First-principles data

gaseous GaCl2(NMe3) (name: dichloro(trimethylamine)gallium) was studied in G0W0@ωB97X-D3(BJ)//ωB97X-D3(BJ) (remark: not checked against measurements), where its IE of occupied level 1, numbered from the top with degenerate levels merged equals 7.7 eV, its IE of occupied level 2, numbered from the top with degenerate levels merged equals 10.7 eV, its IE of occupied level 3, numbered from the top with degenerate levels merged equals 10.9 eV, its IE of occupied level 4, numbered from the top with degenerate levels merged equals 10.9 eV, its IE of occupied level 5, numbered from the top with degenerate levels merged equals 11.2 eV and its IE of occupied level 6, numbered from the top with degenerate levels merged equals 11.4 eV.

gaseous Sc(OAc)3 (name: tris(acetato)scandium) was studied in G0W0@ωB97X-D3(BJ)//ωB97X-D3(BJ) (remark: not checked against measurements), where its IE of occupied level 1, numbered from the top with degenerate levels merged equals 11.2 eV, its IE of occupied level 2, numbered from the top with degenerate levels merged equals 11.4 eV, its IE of occupied level 3, numbered from the top with degenerate levels merged equals 11.9 eV, its IE of occupied level 4, numbered from the top with degenerate levels merged equals 12.3 eV, its IE of occupied level 5, numbered from the top with degenerate levels merged equals 14.1 eV and its IE of occupied level 6, numbered from the top with degenerate levels merged equals 14.7 eV.